Simulation summary

Within DFT-HSE06, Ca12Ti11Ge(BO3)24 (P-1) is found to have a computed E_gap of 5.0 eV.
The (100) surface plane of scandium ruthenium boride ScRuB2 (No. 62) was studied in DFT-r2SCAN, where its E_surf equals 2.7 J/m².
Within DFT-r2SCAN, intermetallic Fe3Sn4 (No. 12) is found to have a maximum atomic magnetic moment μ_max of 2.66 μ_B, a volume magnetization μ0M of 0.00 T, an abs((N_↑ − N_↓)/(N_↑ + N_↓)) at EF of 0.00 % and an energy of the lowest non-ferromagnetic order relative to the ferromagnetic state of -19 meV per magnetic atom.
Within DFT-HSE06, PbGe4Te4Se (No. 160) is found to have a computed E_gap of 0.9 eV.
The (010) surface plane of intermetallic Y2ThIr (No. 62) was studied in DFT-r2SCAN, where its E_surf equals 1.0 J/m².
the yttrium indium oxide Y5In2O2 (No. 74) was studied in DFT-r2SCAN, where its incompressibility equals 74 GPa.
As measured, PbBi2S4 (Pnma) has a density of 7.04 g/cm³ (galenobismutite). the lead bismuth sulfide PbBi2S4 (No. 62) was studied in r2SCAN+rVV10, where its mass per unit volume equals 7.15 g/cm³, its formation energy with respect to competing phases equals -3 meV per atom and its cohesive energy per atom equals 3.45 eV per atom.
The (0001) surface of MgNi3Rh3P4 (P-6m2) was studied in DFT-r2SCAN (remark: on the MgRh3P side of (0001), C next to Mg and Rh, H to Rh), where its CH4 dissociated-state energy with the fragments next to each other (r2SCAN meta-GGA) equals -0.04 eV.